Formula, Space group, Case, Theory, Result
ordered MgS0.6Se0.4, Cm, +2.4% biaxial strain parallel to (001), GGA-PBEsol, low-frequency dielectric constant 7.2
Ga6AlAsSb6, Imm2, "ε = +1% along [100], all other strain components zero", HSE06 hybrid DFT, calculated minimum direct energy gap 0.868 eV; strain energy Es 0.957 meV atom⁻¹; longitudinal stress in uniaxial tension (+) or compression (−) 1.082 GPa